We ran r2SCAN on an O atom (bonded to 2 In and 2 Zn; 3.58 Å from the defect) at an O vacancy (charge 0; the missing O was bonded to 1 Ga and 2 Zn; nearest metals Ga at 1.4 Å, Zn at 1.8 Å, Zn at 1.9 Å, Ga at 2.9 Å and Ga at 3.0 Å) in non-crystalline InGaZnO4 formed by cooling at 3 kelvin per picosecond (remark: not checked against measurements; a learned potential made the glass; with the core hole its sign may differ) and found that its initial-state chemical shift of the O 1s binding energy from its mean in the defect-free film is 0.06 eV and its change in the atom's initial-state O 1s binding energy on introducing the defect is -0.09 eV.